Computed values

1. AlIr₂Cu₂₁ (P2/m): r2SCAN+rVV10 electronic DOS in a window of about ±0.4 eV centered on the Fermi energy 0.353 states/eV per atom
2. TiCr2 (Fd-3m), -1.2% uniaxial strain along [111]: DFT-PBEsol (remark: doubtful: the k-mesh, or the interpolation on it, may be too coarse) electronic DOS in a window of about ±0.2 eV centered on the Fermi energy 0.545 states/eV per atom